Calculated properties

Zn₂SnGeAsSb₃ [P1], 1.5 GPa by PBEsol => maximum distance from Sb to its first-shell neighbors 2.799 Å, relative volume variation -2.620 %
GaIn5As3Sb3 [Pmm2], +3.6% uniaxial strain along [100] by r2SCAN => maximum distance from Sb to its first-shell neighbors 2.838 Å, mean transverse strain ε_trans -1.022 %
In₄NSb₃ [I222], 4 GPa by PBEsol => maximum distance from Sb to its first-shell neighbors 3.214 Å, relative volume variation -6.018 %
Ga₄Al₃InAs₆Sb₂ [Cm], uniaxial [100] strain of +1.2% by HSE06 => maximum distance from Sb to its first-shell neighbors 2.719 Å, mean transverse strain ε_trans -0.317 %
trizinc diantimonide (Zn₃Sb₂) [C2/m], (010) biaxial strain, ε = -1.2% by r2SCAN => maximum distance from Sb to its first-shell neighbors 3.337 Å, strain perpendicular to the (010) plane 0.679 %
C8H7SbTe2 [P21], -0.5% biaxial strain in the (001) plane by r²SCAN+D3(BJ) => maximum distance from Sb to its first-shell neighbors 1.777 Å, strain perpendicular to the (001) plane 0.423 %
K₂Sb₂SSe₃ [P1] by HSE06 => maximum distance from Sb to its first-shell neighbors 2.908 Å
Ga₄Al₂AsSb₅ [C2], (001) biaxial strain, ε = -0.5% by HSE06 => maximum distance from Sb to its first-shell neighbors 2.669 Å, strain perpendicular to the (001) plane 0.360 %
Y₄BiSb₃ [Cmmm], 1 GPa by r2SCAN => maximum distance from Sb to its first-shell neighbors 3.104 Å, relative volume variation -1.570 %